{"compound": "Rb3CeY2Te6", "space_group": "C2/m", "method": "r2SCAN+rVV10", "spontaneous magnetization [T]": 0.026}
{"compound": "In2NiFeLa6", "space_group": "I4mm", "method": "r2SCAN", "5d-projected electron count per La site in the occupied bands": 2.2, "occupied La 5d band center relative to the Fermi level [eV]": -1.66, "4f-projected electron count per La site in the occupied bands": 0.2, "occupied La 4f band center relative to the Fermi level [eV]": -1.38, "3d-projected electron count per Fe site in the occupied bands": 7.0, "occupied Fe 3d band center relative to the Fermi level [eV]": -1.96}
{"compound": "NbSr7Si2N9", "space_group": "P21/m", "method": "r2SCAN", "zz component of the Nb electric-field-gradient tensor in its principal axis system [×10²¹ V/m²]": 12.0, "electric field gradient asymmetry η at the niobium nucleus": 0.16, "size of the Nb NMR quadrupolar coupling C_Q [MHz]": 92.6, "highest ν_NQR(Nb) [MHz]": 15.4}
{"compound": "Sn2GaPd8", "space_group": "Immm", "method": "r2SCAN", "absorptive part of the interband relative permittivity at 0.5 eV": 58, "absorptive part of the interband relative permittivity at 0.75 eV": 38, "absorptive part of the interband relative permittivity at 1 eV": 37, "absorptive part of the interband relative permittivity at 1.25 eV": 35, "absorptive part of the interband relative permittivity at 1.5 eV": 27, "absorptive part of the interband relative permittivity at 2 eV": 18}
{"compound": "Al3Ga4ZnSr2", "space_group": "P-4m2", "method": "r2SCAN", "partial DOS of Sr 4d states at E_F per eV and Sr atom": 0.18, "partial DOS of Zn 3d states at E_F per eV and Zn atom": 0.010, "partial DOS of Ga 4s states at E_F per eV and Ga atom": 0.039, "partial DOS of Ga 4p states at E_F per eV and Ga atom": 0.24, "partial DOS of Al 3p states at E_F per eV and Al atom": 0.12}
{"compound": "H3O7UV", "space_group": "P21/c", "method": "r2SCAN+rVV10", "in-plane electron mass [m0]": 3.8, "density-of-states mass of conduction electrons [m0]": 7.8, "effective density of states in the conduction band at room temperature [cm⁻³]": 5.4e+20, "energy distance from the lowest conduction band to the next [eV]": 0.00, "effective mass of a hole (m*_h) [m0]": 3.5, "in-plane hole effective mass m*_h,∥ [m0]": 3.7}
{"compound": "Bi2PdCa", "space_group": "Cmcm", "method": "r2SCAN+rVV10", "optical absorption per unit volume of a small spherical particle in water between 400 and 700 nm [μm²/μm³]": 18, "optical absorption per unit volume of a small spherical particle in water between 700 and 1350 nm [μm²/μm³]": 5.2}
{"compound": "Ir6RhNi", "space_group": "P4/mmm", "method": "r2SCAN", "3d-projected electron count per Ni site in the occupied bands": 8.7, "occupied Ni 3d band center relative to the Fermi level [eV]": -2.37, "4d-projected electron count per Rh site in the occupied bands": 8.1, "occupied Rh 4d band center relative to the Fermi level [eV]": -3.73, "5d-projected electron count per Ir site in the occupied bands": 7.9, "occupied Ir 5d band center relative to the Fermi level [eV]": -3.76}
{"compound": "ZnLaGe", "space_group": "P-6m2", "method": "r2SCAN", "size of the Zn NMR quadrupolar coupling C_Q [MHz]": 5.68, "highest ν_NQR(Zn) [MHz]": 1.70, "zz component of the Ge electric-field-gradient tensor in its principal axis system [×10²¹ V/m²]": -3.36, "electric field gradient asymmetry η at the germanium nucleus": 0.00, "size of the Ge NMR quadrupolar coupling C_Q [MHz]": 15.9, "highest ν_NQR(Ge) [MHz]": 2.66}
{"compound": "Fe5VSi4", "space_group": "P4/mmm", "method": "r2SCAN", "mean net atomic charge of V from Bader analysis [e]": 0.94, "mean net atomic charge of Fe from Bader analysis [e]": -0.57, "mean net atomic charge of Si from Bader analysis [e]": 0.48}
{"compound": "NiBaO2", "space_group": "Cmcm", "method": "r2SCAN+U", "rigidity modulus [GPa]": 30.9, "Young's modulus [GPa]": 82.6, "Poisson's coefficient ν": 0.34, "crystal density [g/cc]": 6.03, "modulus of hydrostatic compression [GPa]": 84.0, "universal elastic anisotropy index": 2.7}
{"compound": "Li3Er2ScSe6", "space_group": "C2/m", "method": "r2SCAN", "average electron effective mass [m0]": 0.54}
{"compound": "Rb5AuO2Te", "space_group": "P4/mmm", "method": "r2SCAN+rVV10", "average electron effective mass [m0]": 1.00}
{"compound": "GaFe6Ti", "space_group": "P4/mmm", "method": "r2SCAN", "V/N [A^3/atom]": 12.4}
{"compound": "Sc6SbAs3S2", "space_group": "C2/m", "method": "r2SCAN", "3d-projected electron count per Sc site in the occupied bands": 1.8, "occupied Sc 3d band center relative to the Fermi level [eV]": -3.18, "5s-projected electron count per Sb site in the occupied bands": 1.5, "occupied Sb 5s band center relative to the Fermi level [eV]": -9.96, "5p-projected electron count per Sb site in the occupied bands": 4.0, "occupied Sb 5p band center relative to the Fermi level [eV]": -2.95}
{"compound": "PdIr", "space_group": "Pmmn", "method": "r2SCAN", "absorptive part ε_2 of the interband dielectric function averaged from 800 to 2500 nm": 104}